Simulation summary

[DFT-PBEsol] Mg2CdZn2Se5 in R3m, (11-20) surface plane, 6.2 Å film: surface energy σ = 0.44 J m⁻²
[DFT-r2SCAN] Hf5VRu4 in P4/mmm, (110) surface plane, 9.1 Å film (remark: doubtful): surface energy σ = 2.15 J m⁻²